Computed values

formula	symmetry	measured	functional	remark	result
Nb3Pt(100) on top of germanium selenide (001)	-	-	r2SCAN+rVV10	this method failed a lab check: work of separation	work of separation per unit area 2.65 J m⁻²
film of indium monoselenide (0001) (P63/mmc) on bismuth selenide (0001)	-	-	r2SCAN+rVV10 with HSE06 band edges	-	ΔE_v (InSe relative to Bi2Se3) 0.112 eV; ΔE_c (InSe relative to Bi2Se3) 1.01 eV
TmMg(100) on top of AlGaN2(100) [wurtzite (11-20)]	-	-	r2SCAN+rVV10	this method failed a lab check: work of separation	work of separation per unit area 3.84 J m⁻²
Pm-3m TmAu(100) on P42/mnm MgSb2O6(001), fit 2	-	-	r2SCAN+rVV10	this method failed a lab check: work of separation	work of separation per unit area 5.67 J m⁻²
BaB2Se6(001) on top of tetragonal barium titanate (110)	-	-	r2SCAN+rVV10	-	work of separation per unit area 0.678 J m⁻²; shortest nearest-neighbour distance across the interface 2.55 Å; interface dipole Δ 0.896 eV
aluminum nitride (10-10) on top of zinc oxide (10-10)	-	-	r2SCAN+rVV10	-	work of separation per unit area 3.75 J m⁻²; shortest nearest-neighbour distance across the interface 1.83 Å; interface dipole Δ 0.0255 eV
film of barium magnesium niobate (0001) on Ba5Nb4O15(0001)	-	-	r2SCAN+rVV10 with HSE06 band edges	-	ΔE_v (Ba3MgNb2O9 relative to Ba5Nb4O15) 1.10 eV; ΔE_c (Ba3MgNb2O9 relative to Ba5Nb4O15) 1.26 eV
tetragonal La14P12Br3	I4/m, No. 87	-	r2SCAN+rVV10	-	E_f -1.8 eV/atom
rhombohedral barium metatitanate	-	BaTiO3 (P4mm): band gap 3.2 eV (undoped)	HSE06	-	computed E_g 4.0 eV
nickel monoboride (010) on top of indium monoselenide (0001) (P63/mmc)	-	-	r2SCAN+rVV10	-	shortest nearest-neighbour distance across the interface 2.59 Å; interface dipole Δ 0.583 eV
Fm-3m TiN(100) on P63/mmc Er(10-10), fit 3	-	-	r2SCAN+rVV10	-	work of separation per unit area 2.32 J m⁻²; shortest nearest-neighbour distance across the interface 2.28 Å; contact potential difference Φ(TiN) − Φ(Er) -0.712 eV
lithium selenide (111) on top of cubic copper(I) iodide (111)B, fit 3	-	-	r2SCAN+rVV10	-	work of separation per unit area 0.453 J m⁻²; shortest nearest-neighbour distance across the interface 2.29 Å; interface dipole Δ -0.950 eV
niobium arsenide (103) on top of cubic zinc sulfide (110), fit 2	-	-	r2SCAN+rVV10	-	shortest nearest-neighbour distance across the interface 2.44 Å; interface dipole Δ 0.0304 eV
V2B3(010) on top of LaPd3(100)	-	-	r2SCAN+rVV10	-	work of separation per unit area 5.07 J m⁻²; shortest nearest-neighbour distance across the interface 2.41 Å; contact potential difference Φ(V2B3) − Φ(LaPd3) -0.645 eV
single-layer palladium diselenide supported on rhenium(0001)	-	-	r2SCAN+rVV10	the sheet didn't stay whole	energy per unit area to separate the interface into unrelaxed slabs 4.00 J m⁻²; interlayer distance 2.10 Å; contact work function 5.04 eV; vacuum level shift on adding the 2D layer 0.186 eV
hexagonal cadmium sulfide (11-20) on top of HgCdO2(100)	-	-	r2SCAN+rVV10	-	work of separation per unit area 0.550 J m⁻²; shortest nearest-neighbour distance across the interface 2.28 Å; interface dipole Δ 0.264 eV
barium fluoride (111) on top of aluminum antimonide (111)A, fit 3	-	-	r2SCAN+rVV10	-	work of separation per unit area 1.05 J m⁻²; shortest nearest-neighbour distance across the interface 1.84 Å; interface dipole Δ -1.36 eV
cesium fluoride (100) on top of barium orthostannate (001)	-	-	r2SCAN+rVV10	-	work of separation per unit area 0.791 J m⁻²; shortest nearest-neighbour distance across the interface 2.72 Å; interface dipole Δ -0.838 eV
potassium magnesium fluoride (100) on top of cubic boron nitride (100)	-	-	r2SCAN+rVV10	-	work of separation per unit area 1.22 J m⁻²; shortest nearest-neighbour distance across the interface 1.42 Å; interface dipole Δ -1.79 eV
Fm-3m PbF2(110) on Pbam PbZrO3(100)	-	-	r2SCAN+rVV10 with HSE06 band edges	-	ΔE_v (PbF2 relative to PbZrO3) -1.61 eV; ΔE_c (PbF2 relative to PbZrO3) 0.285 eV
hexagonal MoNiP	P-62m, No. 189	-	r²SCAN	-	compression modulus 256 GPa
film of magnesium phosphide (110) on cubic cadmium selenide (110)	-	-	r2SCAN+rVV10 with HSE06 band edges	-	ΔE_v (Mg3P2 relative to CdSe) 0.0121 eV; ΔE_c (Mg3P2 relative to CdSe) 0.853 eV
zirconium disulfide (0001) on top of bismuth oxyfluoride (001)	-	-	r2SCAN+rVV10	-	work of separation per unit area 0.306 J m⁻²; shortest nearest-neighbour distance across the interface 2.92 Å; interface dipole Δ 0.0537 eV
Fm-3m Co(111) on Fm-3m K2Te(111)	-	-	r2SCAN+rVV10	-	shortest nearest-neighbour distance across the interface 2.56 Å; interface dipole Δ 3.89 eV